Calculated properties

| crystal | space group | system | functional | remark | result |
|---|---|---|---|---|---|
| amorphous In-Ga-Zn oxide (In:Ga:Zn = 3:2:1) | - | In atom (neighbours O at 2.01, 2.05, 2.08 and 2.11 Å; nearest metal Ga at 3.21 Å; 2.72 Å from the defect) at an O vacancy (charge +2; the missing O was bonded to 4 In; nearest metals In at 2.4 Å, In at 2.6 Å, In at 2.6 Å, In at 2.7 Å and Ga at 3.8 Å) | LAK on r2SCAN geometries | such values missed their lab check, which had only other elements; a learned potential made the glass; the sign means little, as η is near 1 | ¹¹⁵In quadrupolar coupling constant C_Q 304 MHz; ηQ 0.95 |
| amorphous InGaZnO4 surface bearing 6.9 OH groups per nm² | - | reaction O-GaEt2* + H2O → O-GaEt(OH)* + C2H6 (co-reactant's ligand exchange; following O-H* + GaEt3 → O-GaEt2* + C2H6; the grafted Ga is bonded to two O of the surface), lateral cell area of 1.16 nm² | rev-vdW-DF2//r2SCAN+rVV10 | not checked against measurements; one patch of a glass that a learned potential made; other bonds change too | pre-reaction adsorption energy, negative when bound -0.73 eV |
| an O vacancy in amorphous Ga-Zn oxide (Ga:Zn = 1:5) | - | 150-atom sample no. 2 | DFT (r2SCAN) | a learned potential made the glass; not checked against measurements | long-range migration enthalpy Em from the ground-state site, q = +2 1.74 eV |
| zinc-blende AlP | F-43m | C at the Al position (CAl) | DD-RSH-CAM | a lower state may be missing; this method missed its lab check on levels | PL band width W(300 K) for hole capture by the 0 state 0.29 eV |
| Si(100)-(2×1):H with one H on each dimer atom | - | etch step (*Si)2Si(OH)2 + H2O(g) + H2O(g) → (*Si)Si(OH)3 + *SiH + H2O(g) (H2O breaking the Si-Si back bond, with a second H2O as the proton's relay; once the site has reacted with 1 H2O), A = 1.18 nm² per surface cell | HSE06-D3(BJ)//r2SCAN+rVV10 with a ωB97M-V cluster correction | not checked against measurements | initial-state coadsorption energy E_coads for both molecules (negative values indicate binding) -0.97 eV; ΔEr from isolated reactants to desorbed products -0.96 eV; reaction energy from the separated reactants to the adsorbed products, before desorption -1.21 eV; desorption energy of the product molecule 0.25 eV |
| bare 2×1-reconstructed diamond(100), dimers symmetric, following oxygen adsorption to 1.0 × 10¹⁴ cm⁻² | - | A = 1.01 nm² per surface cell | r2SCAN+rVV10 | r2SCAN+rVV10's magnetism here may be an artefact; this method missed its lab check on level shifts | change in vacuum level on surface modification, aligned to the potential in the slab interior 0.12 eV |
| gas-phase electron-impact dissociative ionization NbOCl2 + e⁻ → Cl⁺ + NbOCl + 2e⁻ | - | - | CCSD(T)//ωB97X-D3(BJ) | not checked against measurements; some of this molecule's thresholds have a large triples correction | thermochemical threshold at 0 K 17.81 eV |
| elementary step SiFI2* + * → SiI2* + F* on tetragonal WSi2(112) with Si termination | - | - | harmonic transition-state theory on r2SCAN+rVV10//rev-vdW-DF2 | the same calculation in rev-vdW-DF2 missed its lab check on barriers; a pose with a barely broken bond is lower | log10 of the reverse reaction rate per site in s⁻¹ at unit coverages and 300 °C -0.1 |
| non-crystalline In–Ga–Zn oxide with [In]:[Ga]:[Zn] = 2:1:1 | - | O atom (bonded to 2 In and 1 Ga; 1.78 Å from the defect) at interstitial H (charge -1; as a hydroxyl; nearest metals Zn at 2.5 Å, Ga at 2.8 Å, In at 2.8 Å, In at 3.0 Å and In at 3.0 Å) | LAK on r2SCAN geometries | such values missed their lab check; a learned potential made the glass; it may ionize in a larger cell; metals trap two of the electrons, and in HSE06 such forms are almost never as stable as charge +1 | C_Q(¹⁷O) -3.92 MHz |
| gaseous RhOBr | - | name: bromooxorhodium | r2SCAN-D4//ωB97X-D3(BJ) | not checked against measurements | vertical ionization energy 9.54 eV; electron affinity at the fixed neutral geometry 2.36 eV; electron affinity E(optimized neutral) − E(optimized anion) 2.78 eV; negative-ion vertical detachment energy 3.15 eV |
| gaseous Ru(iPrCp) | - | name: (isopropylcyclopentadienyl)ruthenium | ωB97X-D3(BJ) | - | Hirshfeld charge on Ru 0.23 e; Hirshfeld charge on the isopropylcyclopentadienyl ligand -0.23 e; Ru Hirshfeld spin population 0.87; Hirshfeld spin population on the isopropylcyclopentadienyl ligand 0.13 |
| amorphous Si3N4 with 4.3 NH2 and 4.3 NH per nm² | - | reaction NMe3 → C3H9N* (in which the surface's N-Si bond parts; NMe3 = trimethylamine), 1.16 nm² cell | rev-vdW-DF2//r2SCAN+rVV10 | r2SCAN+rVV10 missed its lab check on barriers; its edge-sharing tetrahedra may be unusually reactive; one patch of a glass that a learned potential made; the slab has a lower form | reaction barrier from the adsorbed state 1.25 eV; transition-state energy referenced to the reactants at infinite separation 0.73 eV |
| O vacancy with added F near the amorphous HfO2/amorphous InGa3Zn2O8 interface | - | 0.1 Å from interface 2 on the amorphous HfO2 side | hybrid DFT (HSE06) | one site in one model; shallow levels aren't counted | charge state stable throughout the band gap of amorphous InGa3Zn2O8 1 e |
| gaseous COF2 | - | name: carbonyl fluoride | binary-encounter-Bethe (BEB) theory on Hartree-Fock orbitals with an ωB97M-V threshold | not checked against measurements | E(σ_max) for electron-impact ionization 120 eV |
| the gas-phase reaction Nb(iBu)Cl4 → NbCl4 + iBu | - | - | a collision-limit estimate on r2SCAN-D4//PBE0-D3(BJ) | not checked against measurements | maximum possible log10 k∞ at 200 °C, k∞ in s⁻¹ 3.9; maximum possible log10 k∞ at 300 °C, k∞ in s⁻¹ 6.8; maximum possible log10 k∞ at 400 °C, k∞ in s⁻¹ 8.8 |
| gaseous PHBr2⁻ | - | doublet, anion of: dibromophosphine | ωB97X-D3(BJ) | - | Hirshfeld charge on P -0.04 e; Hirshfeld charge on H -0.03 e; q_Hirshfeld per Br atom -0.47 e; P Hirshfeld spin population 0.81; H Hirshfeld spin population 0.03; per-atom Br Hirshfeld spin population 0.08 |
| initially bare TiN(100), after replacing 1.4 N per nm² by 3 Cl each | - | 0.71 nm² cell | r2SCAN+rVV10 | from a provisional projection | mean Cl-Ti ICOHP for added Cl bonded to 1 Ti -4.37 eV; ICOBI_avg (Cl–Ti) for added Cl with 1 Cl–Ti bonds 0.83 |
| Si_Sc substitution at the Σ5 (210)[001] STGB in Cu3Au-type Al3Sc | - | 2.68 at/nm² of solute | LAK + Landauer transport | the same calculation in r2SCAN missed its lab check on pure metals' clean boundaries; may not be converged | solute contribution to the specific grain boundary resistance 0.42 fΩ m²; areal resistance 1.98 fΩ m²; average reflection probability R 53.3 %; Landauer conductance per unit area 0.2683 ×10¹⁵ S/m² |
| 3C-SiC | F-43m | pair made of a C vacancy and N at the C position (VC–NC), 3C polytype, charge 0, spin 1/2, about Cs symmetry, nucleus: Si with 3 C at 1.87 to 1.92 Å and 1 Si at 2.64 Å, with the most spin, mean of 2 alike | DD-PBE0 on HSE06 geometries | the isotropic part lacks core polarization | ²⁹Si Fermi contact term -211 MHz; anisotropic HF interaction constant b for ²⁹Si (defined by A∥ = a + 2b) -28.2 MHz |
| HfO2 (polar orthorhombic, Pca2_1) co-doped with Gd on 6.25% and Ti on 3.12% of cation sites, with charge-compensating vacancies on 1.56% of the O sublattice | - | 0 GPa, one Hf29Gd2TiO63 quasirandom supercell, lowest of the unconstrained ferroelectric switching paths found, 32 formula units | HSE06 on r2SCAN+rVV10 geometries | 4f levels left out | calculated electronic band gap (at the transition state) 4.87 eV |
| polar dissociation of an isolated SiCl(NH2)3 molecule to SiCl(NH2)2⁺ and NH2⁻ by electron impact | - | - | ωB97M-V//ωB97X-D3(BJ) | not checked against measurements | thermochemical threshold at 0 K 10.22 eV |
| *CH3C → *CH2C + *H on NiSi2(111) (Si-terminated) | - | - | r2SCAN+rVV10//rev-vdW-DF2 | the same calculation in rev-vdW-DF2 missed its lab check | energy barrier for the surface reaction from the adsorbed initial state 0.96 eV |
| a-TiO2 with an OH site density of 4.1 sites/nm² | - | reaction MoF6 → MoF5* + F*, at a gas pressure of 10 Pa, in a 1.46 nm² simulation cell | transition-state theory on ωB97M-V//r2SCAN+rVV10 | r2SCAN+rVV10 missed its lab check on sticking probabilities; a lower path may exist; one patch of a glass that a learned potential made | base-10 logarithm of the unimolecular rate constant from the adsorbed state in s⁻¹ at 250 °C 9.0 |
| Hf0.5Zr0.5O2 (orthorhombic, (100) orientation) on SiO2 (amorphous) | - | Hf atom (bonded to 6 O at 2.05 to 2.10 Å; 2.3 Å from the defect's centre; 4.2 Å into the orthorhombic Hf0.5Zr0.5O2 from the interface) at an O vacancy (charge +2; 3.0 Å into the orthorhombic Hf0.5Zr0.5O2 from the interface) in a stack | hybrid DFT (HSE06) | one small model of the interface; the alloy is an ordered stand-in | ground-state IAO charge of Hf 1.51 e |
| non-crystalline In–Ga–Zn oxide with [In]:[Ga]:[Zn] = 3:1:1 | - | O atom (bonded to 3 In at 2.04 to 2.16 Å), defect-free quenched configuration #3 | r2SCAN with semicore states | such values missed their lab check; a learned potential made the glass | C_Q(¹⁷O) 2.96 MHz |
| gas-phase dissociation ZnH(NEtMe) → ZnH + NEtMe | - | - | r2SCAN-D4//ωB97X-D3(BJ) | not checked against measurements | energy required to break the bond at T = 0 K 2.80 eV |
| gas-phase dissociative electron attachment e⁻ + FeCpEt(CO) → FeCpEt⁻ + CO | - | - | PBE0-D3(BJ)//ωB97X-D3(BJ) | not checked against measurements; a ground state's spin is unsure | thermochemical threshold at 0 K 0.23 eV |
| Si-O bond breaking by HF(aq) in SiO2 modeled as a Si(OH)2F-OSiH3 cluster | - | microsolvated by 3 extra waters, 1 mol/L etchant, associative route | ωB97M-V/C-PCM//B3LYP-D4 | this method missed its lab check; the change with temperature is unreliable | lg(k/s⁻¹) per bond from Eyring theory at 80 °C and c(etchant) = 1 mol/L 3.6 |
| gaseous SiH(NSi2H6) | - | name: (disilylamido)hydridosilicon | ωB97M-V//ωB97X-D3(BJ) | not checked against measurements | vertical ionization energy 8.78 eV; adiabatic ionization potential 8.17 eV; electron affinity at the fixed neutral geometry 0.40 eV; electron affinity E(optimized neutral) − E(optimized anion) 0.71 eV; negative-ion vertical detachment energy 0.98 eV |
| pre-reaction complex of the gas-phase addition MoOCl3 + CH3OH → Mo(CH3O)(OH)Cl3 | - | total electron spin 1/2 | PW6B95-D3(BJ)//ωB97X-D3(BJ) | not checked against measurements | enthalpy change from the free reactants at 298 K -92.8 kJ mol⁻¹ |
| Co(CH3NC(CH3)NCH2)/CoSi(100) (Co/Si-terminated) | - | - | RPBE//rev-vdW-DF2 | the same calculation in rev-vdW-DF2 missed its lab check | formation energy referenced to solid Co and gas-phase CH4, NH3 and H2 5.79 eV |
| W adatom on free-standing O-doped 1H-MoSe2 monolayer (one upper-face Se replaced by O) | - | - | rev-vdW-DF2 on r2SCAN+rVV10 geometries | not checked against measurements; the top is a crossing of two electronic states; a lower state that displaces an atom of the sheet isn't counted | trans-sheet penetration energy barrier measured from the deepest adsorption or binding site 2.87 eV |